HSE predicts that Zr4GaB (space group P4/mcc) has a calculated band gap of 0.00 eV. MACE-MPA-0 (machine-learned potential) predicts that V3Co7 (space group C2/m) has a lowest optical phonon at the zone centre (negative if imaginary) of 118.7 cm⁻¹. GGA-PBEsol gives the (010) surface of Mn2TiS4 (space group Cm) (6.4 Å film) a surface energy of 0.91 J/m². r²SCAN gives the (11-20) face of Y2SnN (space group R-3m, no. 166) (d_slab = 3.5 Å) a mean distance to the nearest neighbour of 2.433 Å, a distance between the film's outermost nuclei of 1.842 Å and a shortest distance between two atoms of 2.219 Å. HSE predicts that Mg6S5Te (space group C222) has an electron effective mass of 0.29 electron masses. r²SCAN predicts that ordered GaSe0.75S0.25 (space group Cm, no. 8) (remark: doubtful: it includes the strain energy of another functional's geometry) has a formation energy of -0.71 eV per atom. HSE predicts that the (110) face of ZnInSn (space group F-43m, no. 216) (d_slab = 9.3 Å) (remark: doubtful: it includes the strain energy of another functional's geometry) has a surface energy of 0.47 J/m². GGA-PBEsol gives the (10-10) face of ScNb2B6 (space group P6/mmm, no. 191) (d_slab = 18.6 Å) a work function of 4.93 eV. LDA+U gives Nb replacing Ni in 2H-BaNiO3 (1 of 6 replaced) a net spin moment of the cell of 1 μB and a largest spin moment on one atom of 0.622 μB. GGA-PBEsol gives In replacing Ge in α-GeTe (1 of 27 replaced) (remark: doubtful) a substitution energy of -0.20 eV. r²SCAN gives neutral O in an interstitial position in Heusler ZrAu2In (calculated in a cell of 32 atoms) a largest shift of a host atom of 0.577 Å. PET-MAD-S 1.6 (machine-learned potential) predicts that the (010) surface of In2AlSb3 (space group Imm2) (6.8 Å film) has a surface energy of 0.50 J/m². r²SCAN gives a neutral Ba vacancy (site 1 of 3) in LiBa5Nb4O15 (space group R-3m) (25-atom cell) a mean outward shift of the defect site's first shell of neighbours of 0.025 Å and a largest shift of a host atom of 0.115 Å. r²SCAN gives Ni replacing Si (site 8 of 8) in ordered Hf1.5Ti1.5WSi4 (space group Pm, no. 6) (1 of 16 replaced) (remark: doubtful: the cell may not be fully relaxed) a substitution energy of 0.01 eV. LDA gives a free-standing 2D crystal of plumboselite (Pb3SeO5) (2 ML) a calculated smallest direct gap of 2.799 eV. r²SCAN gives Hf4GaSnN2 (space group P-6m2, no. 187) a lattice constant a of 3.225 Å and a lattice constant c of 14.18 Å. SevenNet-0 (machine-learned potential) predicts that Pb substituting for In (site 1 of 3) in Sr2In3 (space group C2/m) (1 in 18) has a substitution energy of -0.07 eV. GGA-PBEsol predicts that a (001)-oriented slab of SrNi2Ga2 (~9 Å thick, indexed on the ordered crystal's axes, outermost Ni replaced by Rh) has a mean distance to the nearest neighbour of 2.480 Å, a height between the outermost atoms of 8.696 Å and a distance from a replaced site to the nearest atom of the rest of the film of 2.366 Å. r2SCAN+SOC predicts that the (100) face of HfPtPdCu (space group I-4m2, no. 119) (d_slab = 4.0 Å) has a work function of 4.49 eV. r²SCAN predicts that a (11-20) film of LaIrAs2 (about 10 Å thick (on the ordered crystal's own axes)) has a work function of 3.78 eV. GGA-PBEsol predicts that a neutral missing Cl atom in a sheet of ZrBrCl (calculated in a cell of 36 atoms) has an ionization energy of 4.12 eV. HSE gives the (10-10) face of Hf2GaN (space group P63/mmc, no. 194) (d_slab = 8.3 Å) (remark: doubtful: it includes the strain energy of another functional's geometry) a surface energy of 2.41 J/m². MS-PBEl gives the (001) face of RuRh2 (space group I4/mmm, no. 139) (d_slab = 11.3 Å) (remark: doubtful: it includes the strain energy of another functional's geometry) a surface energy of 2.56 J/m². HSE predicts that KNbO3 (space group P4mm) has a calculated widest gap near the Fermi level of 2.996 eV and a calculated gap between filled and empty levels of 2.996 eV.